## orthorhombic Ag13Pd3 (Amm2, no. 38), Au_Ag defect (site 4 of 7), 1 in 26
BEEF-vdW results
remark: doubtful: it includes the strain energy of another functional's geometry
energy of substitution: -0.15 eV

## monoclinic Al3Ga4N8Sc (Cm, no. 8), neutral Va_Al defect (site 1 of 3), 32-atom cell
HSE results
remark: doubtful: the cell, or its vacuum, may be too small for this result
average nearest-neighbor outward relaxation at the defect site: 0.543 Å
greatest distance moved by any host atom: 0.944 Å

## Y2C3N6 (C2/m), Ge substituting for N (site 3 of 3), 1 in 18
HSE results
energy of substitution: 5.91 eV

## MgLaPdAg (R3m)
r²SCAN-L results
remark: doubtful: it includes the strain energy of another functional's geometry
heat of formation: -0.50 eV/atom

## SnZnTe2 (P63mc), sheet, 2 layers
rVV10 results
harmonic mean of the directional hole effective masses: 0.644 m₀

## monoclinic CN2NbTa2 (Cm, no. 8), neutral Va_Ta defect (site 3 of 4), 36-atom cell, from the pure elements
GGA-PBEsol results
E_form: 4.26 eV

## monoclinic BaCd2Cs2Te4 (C2/m, no. 12)
SCAN+rVV10 results
remark: doubtful: it includes the strain energy of another functional's geometry
heat of formation: -1.13 eV/atom

## tetragonal Co2EuP2 (I4/mmm, no. 139)
r²SCAN results
remark: doubtful: it relaxed to a cell whose proportions differ from the given one's by over 8%
density of states within about 0.2 eV of the Fermi energy: 0.664 states/eV per atom
spin polarisation of the electronic states near the Fermi level: 39.73 %
maximum spin magnetic moment on a single atom: 6.798 μ_B